Simulation summary

harmonic transition-state theory on optB88-vdW//rev-vdW-DF2 run on the reaction Ru(dmpd)2* → Ru(dmpd)* + dmpd* on Ru(0001) precovered with 3.8 NH per nm², 1.59 nm² cell, dmpd: 2,4-dimethylpentadienyl (remark: the same calculation in rev-vdW-DF2 missed its lab check on clean surfaces' barriers; the path may rise further; any barrier to entering the layer is left out; only an estimate, as no saddle converged; may be too fast, as any rise to the separated fragments isn't counted) finished: log10 of the reactive sticking coefficient at 300 °C, neglecting site blocking by the layer = -2.0
harmonic transition-state theory on r2SCAN+rVV10//rev-vdW-DF2 run on NH3(ads) → NH2(ads) + H(ads) on Rh(111) at a PF3 precoverage of 3.0 nm⁻², 1.01 nm² cell (remark: the same calculation in rev-vdW-DF2 missed its lab check on clean surfaces' barriers; any barrier to entering the layer is left out; the slab's lower magnetic state isn't used) finished: log10 of the reactive sticking coefficient at 300 °C, neglecting site blocking by the layer = -3.0